r²SCAN predicts that La2 Pd2 Rh1 Sc1 Sn3 [Amm2, orthorhombic] has a Rh 4d orbital occupancy per atom of 8.4, a Rh 4d-band center vs. EF (occupied states) of -2.46 eV, a Pd 4d orbital occupancy per atom of 9.3, a Pd 4d-band center vs. EF (occupied states) of -3.36 eV, a Sn 5s orbital occupancy per atom of 1.3 and a Sn 5s-band center vs. EF (occupied states) of -7.51 eV.
r²SCAN gives B6 Mg2 Ru1 [Pbam, orthorhombic] a Ru 4d orbital occupancy per atom of 7.2, a Ru 4d-band center vs. EF (occupied states) of -2.87 eV, a B 2p orbital occupancy per atom of 2.7 and a B 2p-band center vs. EF (occupied states) of -4.14 eV.
r²SCAN+rVV10 predicts that Ce1 S12 Tl4 U3 [Im3̄m, cubic] has a U 6d orbital occupancy per atom of 2.8, a U 5f orbital occupancy per atom of 2.9, an occupied U 5f band center relative to the valence band maximum of -1.29 eV, a S 3p orbital occupancy per atom of 4.3 and an occupied S 3p band center relative to the valence band maximum of -2.05 eV.
r²SCAN+U predicts that Rb2PuI4Cl2 [C2/m] has a Rb 4p orbital occupancy per atom of 6.0, an occupied Rb 4p band center relative to the valence band maximum of -10.07 eV, a Pu 6d orbital occupancy per atom of 2.4, a Pu 5f orbital occupancy per atom of 5.0, an occupied Pu 5f band center relative to the valence band maximum of -2.03 eV and an I 5p orbital occupancy per atom of 5.3.
r²SCAN predicts that Ag4 Al4 Sr1 [I4/m, tetragonal] has an Ag 4d orbital occupancy per atom of 9.8, an Ag 4d-band center vs. EF (occupied states) of -5.94 eV, an Al 3p orbital occupancy per atom of 2.6 and an Al 3p-band center vs. EF (occupied states) of -3.57 eV.
r²SCAN+rVV10 predicts that C16H12BrNO2 [P-1] has a C 2p orbital occupancy per atom of 2.7, an occupied C 2p band center relative to the valence band maximum of -5.15 eV, a H 1s orbital occupancy per atom of 0.7, an occupied H 1s band center relative to the valence band maximum of -5.87 eV, an O 2p orbital occupancy per atom of 4.4 and an occupied O 2p band center relative to the valence band maximum of -4.81 eV.
r²SCAN gives Ge3 Ir1 Sr1 [I4mm, tetragonal] an Ir 5d orbital occupancy per atom of 8.2, an Ir 5d-band center vs. EF (occupied states) of -3.05 eV, a Ge 4s orbital occupancy per atom of 1.5, a Ge 4s-band center vs. EF (occupied states) of -8.45 eV, a Ge 4p orbital occupancy per atom of 2.8 and a Ge 4p-band center vs. EF (occupied states) of -3.30 eV.
r²SCAN gives Rh4Zn2GaSi [P4/mmm] a Ga 4p orbital occupancy per atom of 2.4, a Ga 4p-band center vs. EF (occupied states) of -4.42 eV, a Si 3p orbital occupancy per atom of 2.8 and a Si 3p-band center vs. EF (occupied states) of -5.01 eV.